Calculated properties

crystal	space group	functional	result
Sr₆AsP₂N	No. 14	r2SCAN+rVV10	C11 68.3 GPa; C12 34.5 GPa; C13 27.9 GPa; C22 86.9 GPa; C23 27.3 GPa; C33 62.2 GPa
Hf₃RhC	No. 63	r2SCAN meta-GGA	C11 276 GPa; C12 140 GPa; C13 106 GPa; C22 249 GPa; C23 142 GPa; C33 268 GPa
In₂F₃	No. 2	r2SCAN meta-GGA	C24 6.8 GPa; C25 2.3 GPa; C26 9.7 GPa; C34 -1.1 GPa; C35 5.3 GPa; C36 11.5 GPa
yttrium monosilicide	No. 62	r2SCAN meta-GGA	C11 169 GPa; C12 63.5 GPa; C13 47.7 GPa; C22 186 GPa; C23 35.0 GPa; C33 194 GPa
SrSiN₂	No. 14	r2SCAN meta-GGA	C11 143 GPa; C12 96.9 GPa; C13 94.6 GPa; C22 176 GPa; C23 52.6 GPa; C33 211 GPa
C18H28FeN14O2Se2	P-1	r2SCAN+rVV10	C44 8.7 GPa; C55 10.8 GPa; C66 8.2 GPa; C14 -3.9 GPa; C15 -1.3 GPa; C16 -2.9 GPa
Ti10PtSb5	I422	r2SCAN meta-GGA	C11 245 GPa; C12 104 GPa; C13 69.2 GPa; C33 234 GPa; C44 50.8 GPa; C66 86.9 GPa
VCr3Al	Cm	r2SCAN meta-GGA	C11 249 GPa; C12 47.5 GPa; C13 54.3 GPa; C22 244 GPa; C23 52.2 GPa; C33 229 GPa
Ca2RuP4	P21/c	r2SCAN meta-GGA	C11 167 GPa; C12 25.6 GPa; C13 37.1 GPa; C22 230 GPa; C23 40.0 GPa; C33 217 GPa
C₁₃H₁₃NO	No. 2	r2SCAN+rVV10	C24 -0.5 GPa; C25 -3.6 GPa; C26 -0.5 GPa; C34 -1.2 GPa; C35 2.8 GPa; C36 -0.6 GPa
Sr₂NiRhIn₄	No. 38	r2SCAN meta-GGA	C44 29.0 GPa; C55 29.2 GPa; C66 52.4 GPa
RbGe₃NbO₉	No. 188	r2SCAN meta-GGA	C11 114 GPa; C12 25.8 GPa; C13 52.4 GPa; C33 163 GPa; C44 31.2 GPa
CaMg₅	No. 65	r2SCAN meta-GGA	C11 55.1 GPa; C12 34.7 GPa; C13 13.5 GPa; C22 31.7 GPa; C23 30.1 GPa; C33 58.0 GPa
CaNi₃B₂	No. 191	r2SCAN meta-GGA	C11 279 GPa; C12 105 GPa; C13 146 GPa; C33 275 GPa; C44 113 GPa
Ti₃As	No. 86	r2SCAN meta-GGA	C11 236 GPa; C12 95.9 GPa; C13 86.1 GPa; C33 240 GPa; C44 73.5 GPa; C66 74.3 GPa
TiTeSe4	P2/m	r2SCAN+rVV10	C44 44.6 GPa; C55 12.8 GPa; C66 10.3 GPa; C15 -0.4 GPa; C25 -5.2 GPa; C35 3.4 GPa
Sr₂PtCu	No. 11	r2SCAN meta-GGA	C11 61.9 GPa; C12 31.9 GPa; C13 24.7 GPa; C22 76.3 GPa; C23 29.1 GPa; C33 68.2 GPa
Ba₂Cu₅Al₅	No. 38	r2SCAN meta-GGA	C44 36.3 GPa; C55 61.3 GPa; C66 40.4 GPa
Ag₃FeF₈	No. 1	r2SCAN+U	C11 29.8 GPa; C12 25.7 GPa; C13 26.6 GPa; C22 51.4 GPa; C23 35.5 GPa; C33 97.1 GPa
BiTeO₄	No. 5	r2SCAN meta-GGA	C11 160 GPa; C12 44.1 GPa; C13 82.7 GPa; C22 108 GPa; C23 56.7 GPa; C33 120 GPa
Rb3FeS3	P21/c	r2SCAN+rVV10	C44 9.2 GPa; C55 11.1 GPa; C66 9.0 GPa; C15 6.6 GPa; C25 0.1 GPa; C35 3.3 GPa
Sc₃MgHf₂	No. 123	r2SCAN meta-GGA	C11 124 GPa; C12 24.3 GPa; C13 48.7 GPa; C33 88.6 GPa; C44 53.6 GPa; C66 20.9 GPa
Y4RhPt3	Pmm2	r2SCAN meta-GGA	C44 49.2 GPa; C55 29.2 GPa; C66 43.6 GPa
Ba2BiCu4O8	Cmmm	r2SCAN meta-GGA	C11 264 GPa; C12 82.7 GPa; C13 103 GPa; C22 160 GPa; C23 60.9 GPa; C33 179 GPa